Relaxed structures from a DFT study of Ir on Al's site at the 1/2⟨110⟩ edge dislocation in Al (Fm-3m)

They can include metastable forms and reference structures, such as a clean host or a free molecule. Learned potentials proposed many of the starting structures, and made any amorphous part.

The defect in the perfect supercell (Al287Ir), relaxed in PBEsol with the first 48 atoms held:
288
Lattice="22.7141 0 0 11.357 20.8642 0 0 0 9.8355" pbc="T T T"
Al 5.679 6.955 0
Al 8.518 6.955 0
Al 11.357 6.955 0
Al 14.196 6.955 0
Al 9.937 2.318 0.82
Al 18.455 9.273 0.82
Al 21.294 9.273 0.82
Al 24.134 9.273 0.82
Al 21.294 16.228 0.82
Al 8.518 4.637 1.639
Al 11.357 4.637 1.639
Al 19.875 11.591 1.639
Al 22.714 11.591 1.639
Al 9.937 0 2.459
Al 7.098 6.955 2.459
Al 9.937 6.955 2.459
Al 12.777 6.955 2.459
Al 21.294 13.91 2.459
Al 17.036 9.273 3.279
Al 19.875 9.273 3.279
Al 22.714 9.273 3.279
Al 25.553 9.273 3.279
Al 9.937 4.637 4.098
Al 21.294 11.591 4.098
Al 5.679 6.955 4.918
Al 8.518 6.955 4.918
Al 11.357 6.955 4.918
Al 14.196 6.955 4.918
Al 9.937 2.318 5.737
Al 18.455 9.273 5.737
Al 21.294 9.273 5.737
Al 24.134 9.273 5.737
Al 21.294 16.228 5.737
Al 8.518 4.637 6.557
Al 11.357 4.637 6.557
Al 19.875 11.591 6.557
Al 22.714 11.591 6.557
Al 9.937 0 7.377
Al 7.098 6.955 7.377
Al 9.937 6.955 7.377
Al 12.777 6.955 7.377
Al 21.294 13.91 7.377
Al 17.036 9.273 8.196
Al 19.875 9.273 8.196
Al 22.714 9.273 8.196
Al 25.553 9.273 8.196
Al 9.937 4.637 9.016
Al 21.294 11.591 9.016
Al 5.672 -0.001 0.001
Al 11.361 0 0.003
Al 14.203 0 0.008
Al 17.04 6.95 0.003
Al 19.88 6.951 0.003
Al 22.713 6.953 0.002
Al 25.552 6.951 0
Al 1.415 2.311 0.82
Al 4.256 2.311 0.82
Al 7.097 2.317 0.82
Al 12.777 2.318 0.821
Al 15.621 2.311 0.825
Al 18.463 2.312 0.822
Al 21.298 2.276 0.815
Al 7.098 9.274 0.82
Al 9.936 9.276 0.818
Al 12.773 9.273 0.821
Al 15.614 9.274 0.82
Al 26.973 9.274 0.82
Al 12.793 16.217 0.826
Al 15.611 16.233 0.817
Al 18.451 16.231 0.815
Al 24.138 16.233 0.821
Al 26.974 16.233 0.822
Al 29.793 16.215 0.831
Al 9.937 16.292 0.781
Al 2.833 4.629 1.64
Al 5.675 4.632 1.638
Al 14.201 4.633 1.639
Al 17.043 4.628 1.642
Al 19.884 4.628 1.642
Al 22.709 4.631 1.642
Al 8.518 11.596 1.635
Al 11.352 11.598 1.634
Al 14.19 11.595 1.637
Al 17.031 11.593 1.637
Al 25.557 11.595 1.637
Al 28.396 11.595 1.638
Al 11.32 18.549 1.582
Al 14.157 18.537 1.624
Al 17.024 18.547 1.639
Al 19.868 18.545 1.637
Al 22.719 18.546 1.641
Al 25.563 18.549 1.647
Al 28.429 18.542 1.631
Al 31.276 18.55 1.586
Al 12.743 20.847 2.44
Al 15.593 20.852 2.447
Al 29.846 20.851 2.445
Al 7.095 0.001 2.461
Al 12.78 0.003 2.465
Al 21.297 0.004 2.501
Al 18.46 6.949 2.462
Al 4.257 6.954 2.46
Al 15.618 6.953 2.46
Al 21.296 6.953 2.463
Al 24.131 6.95 2.462
Al 9.934 13.919 2.453
Al 12.769 13.912 2.459
Al 15.608 13.911 2.454
Al 18.451 13.912 2.455
Al 24.135 13.914 2.458
Al 26.977 13.913 2.459
Al 29.816 13.913 2.463
Al 26.994 20.856 2.456
Al 11.349 16.248 3.241
Al 31.236 16.249 3.246
Al 2.833 2.31 3.277
Al 5.673 2.312 3.28
Al 8.517 2.316 3.281
Al 11.357 2.316 3.28
Al 14.199 2.311 3.284
Al 17.043 2.31 3.282
Al 19.879 2.311 3.283
Al 22.715 2.312 3.279
Al 5.68 9.276 3.276
Al 8.517 9.276 3.275
Al 11.353 9.276 3.276
Al 14.192 9.275 3.277
Al 14.192 16.232 3.281
Al 17.029 16.231 3.274
Al 19.874 16.227 3.276
Al 22.713 16.227 3.278
Al 25.555 16.23 3.281
Al 28.396 16.23 3.291
Al 4.254 4.633 4.099
Al 7.093 4.631 4.098
Al 12.781 4.633 4.097
Al 15.623 4.632 4.099
Al 18.462 4.634 4.101
Al 21.297 4.627 4.102
Al 24.13 4.635 4.098
Al 7.101 11.593 4.098
Al 9.935 11.601 4.094
Al 12.769 11.594 4.096
Al 15.608 11.596 4.097
Al 18.45 11.595 4.099
Al 24.138 11.597 4.098
Al 26.978 11.595 4.097
Al 12.768 18.546 4.094
Al 15.611 18.544 4.094
Al 18.454 18.546 4.096
Al 21.294 18.546 4.098
Al 24.134 18.547 4.101
Al 26.977 18.548 4.102
Al 29.821 18.546 4.102
Al 32.651 18.546 4.098
Al 8.518 0.001 4.918
Al 11.357 0.001 4.92
Al 17.039 6.953 4.92
Al 19.879 6.952 4.92
Al 22.715 6.952 4.921
Al 25.552 6.952 4.921
Al 8.516 13.916 4.917
Al 11.353 13.917 4.914
Al 14.188 13.918 4.915
Al 17.033 13.917 4.912
Al 19.874 13.912 4.917
Al 22.715 13.912 4.916
Al 25.558 13.916 4.917
Al 28.399 13.918 4.92
Al 14.192 20.862 4.906
Al 17.033 20.862 4.915
Al 25.559 20.861 4.922
Al 28.397 20.86 4.916
Al 11.352 20.843 4.95
Al 31.24 20.844 4.955
Al 1.415 2.315 5.734
Al 4.254 2.315 5.738
Al 7.096 2.314 5.739
Al 12.78 2.316 5.741
Al 15.623 2.317 5.743
Al 18.463 2.316 5.738
Al 21.297 2.309 5.744
Al 7.101 9.278 5.735
Al 9.935 9.275 5.733
Al 12.772 9.279 5.734
Al 15.614 9.275 5.737
Al 26.975 9.274 5.736
Al 9.934 16.225 5.694
Al 15.595 16.236 5.741
Al 18.451 16.225 5.732
Al 24.136 16.227 5.735
Al 26.995 16.241 5.749
Al 12.743 16.241 5.751
Al 29.846 16.245 5.756
Al 17.025 18.543 6.549
Al 2.835 4.633 6.558
Al 5.675 4.633 6.559
Al 14.201 4.634 6.559
Al 17.042 4.632 6.559
Al 19.88 4.63 6.562
Al 22.714 4.631 6.562
Al 8.522 11.597 6.554
Al 11.348 11.6 6.555
Al 14.188 11.599 6.554
Al 17.031 11.595 6.557
Al 25.557 11.596 6.558
Al 28.398 11.599 6.557
Al 11.313 18.542 6.61
Al 19.869 18.546 6.556
Al 22.72 18.547 6.56
Al 25.564 18.545 6.557
Al 31.268 18.544 6.614
Al 14.159 18.55 6.565
Al 28.432 18.555 6.572
Al 1.438 0.012 7.365
Al 18.439 0.011 7.37
Al 4.259 6.954 7.377
Al 15.617 6.954 7.376
Al 18.459 6.955 7.376
Al 21.296 6.952 7.379
Al 24.134 6.954 7.376
Al 12.768 13.915 7.375
Al 15.611 13.917 7.371
Al 18.454 13.909 7.375
Al 24.134 13.911 7.376
Al 26.976 13.917 7.376
Al 29.817 13.917 7.377
Al 9.934 13.952 7.381
Al 32.652 20.8 7.416
Al 15.614 20.859 7.374
Al 18.451 20.86 7.375
Al 24.138 20.861 7.382
Al 26.978 20.859 7.379
Al 2.837 2.316 8.2
Al 5.674 2.312 8.2
Al 8.516 2.317 8.197
Al 11.358 2.317 8.198
Al 14.203 2.315 8.204
Al 17.037 2.316 8.2
Al 19.885 2.279 8.198
Al 22.708 2.278 8.2
Al 5.68 9.277 8.196
Al 8.519 9.275 8.195
Al 11.351 9.277 8.194
Al 14.192 9.278 8.193
Al 14.16 16.243 8.201
Al 17.028 16.228 8.188
Al 19.871 16.228 8.193
Al 22.717 16.231 8.198
Al 25.559 16.229 8.195
Al 28.427 16.246 8.203
Al 11.315 16.284 8.213
Al 31.269 16.288 8.213
Al 4.256 4.634 9.019
Al 7.096 4.636 9.016
Al 12.778 4.636 9.017
Al 15.619 4.636 9.021
Al 18.465 4.629 9.014
Al 21.297 4.611 9.019
Al 24.127 4.63 9.013
Al 7.105 11.598 9.019
Al 9.935 11.618 9.013
Al 12.767 11.599 9.018
Al 15.613 11.592 9.011
Al 18.454 11.591 9.014
Al 24.135 11.592 9.016
Al 26.975 11.594 9.013
Al 12.702 18.546 9.019
Al 15.605 18.546 9.013
Al 18.447 18.546 9.012
Al 21.294 18.546 9.016
Al 24.142 18.546 9.02
Al 26.983 18.546 9.019
Al 29.887 18.546 9.013
Ir 32.652 18.545 9.016
Al 11.346 13.949 9.834
Al 14.194 13.912 9.831
Al 17.029 13.913 9.828
Al 19.873 13.912 9.833
Al 22.715 13.912 9.834
Al 25.557 13.916 9.832
Al 28.394 13.912 9.832
Al 8.523 13.95 9.832
Al 14.161 20.846 9.829
Al 28.429 20.849 9.831
Al 31.274 20.808 9.819
Al 34.034 20.804 9.819
Al 19.871 20.861 9.834
